Calculated properties

r2SCAN meta-GGA gives Ca2CoO3F in Cmme a total magnetic moment per atom of 0.00 Bohr magnetons per atom.
DFT (PBEsol) gives RuCo in Pm-3m (remark: doubtful) a total magnetic moment per atom of 0.84 Bohr magnetons per atom.
r2SCAN meta-GGA gives Co8GeSi7 in Cm a total magnetic moment per atom of 0.23 Bohr magnetons per atom.
DFT (PBEsol) predicts that MnFePd6 in Fm-3m has a total magnetic moment per atom of 1.11 Bohr magnetons per atom.
DFT (PBE) gives Ag2KVF6 in Fm-3m a total magnetic moment per atom of 0.16 Bohr magnetons per atom.
r2SCAN meta-GGA predicts that a sheet of HfVSe2Te2 has a total magnetic moment per atom of 0.25 Bohr magnetons per atom.
DFT (PBE) gives Cr2Cu2C in P4/mmm (remark: not the ground state; doubtful) a total magnetic moment per atom of 0.39 Bohr magnetons per atom.
HSEsol gives Sr2RuSnO6 in I4/m a total magnetic moment per atom of 0.20 Bohr magnetons per atom.